Calculated properties

## B3PAs2 [No. 44], (100) biaxial strain, ε = +0.8%
PET-MAD-S 1.6 (machine-learned potential) results
volume: 13 Å³ per atom

## TiMoSe2Te2 [P-6m2], -0.8% biaxial strain in the (0001) plane
PBE+D3(BJ) results
volume: 22 Å³ per atom

## rutile-type cobalt fluoride
HSEsol results
remark: doubtful: the step to a band edge, which was taken from another method's bands, may not hold here
calculated direct band gap: 4.814 eV

## PtPdNi2 [C2/m], +2% uniaxial strain along [100]
PBEsol results
calculated band gap Eg: 0.0 eV

## Mo3Ru3Co [R3m], -1.5% biaxial strain in the (0001) plane
PET-OMat-S (machine-learned potential) results
volume: 14 Å³ per atom

## Ti2CN [No. 25], (100) biaxial strain, ε = -1.2%
PBE results
distance from nitrogen to the furthest atom in its first coordination sphere: 2.174 Å
out-of-plane strain ε⊥ for the (100) orientation: 0.377 %

## Zr2N2O [P21/m], +3% biaxial strain in the (001) plane
GW (G₀W₀@PBE) results
calculated band gap Eg: 1.9 eV

## In2GaP3 [No. 156], [1-100]–[11-20] shear strain: +2.4%
PBEsol results
mean NN distance: 2.441 Å
shortest Ga–neighbor distance in the first coordination shell: 2.350 Å
distance from gallium to the furthest atom in its first coordination sphere: 2.459 Å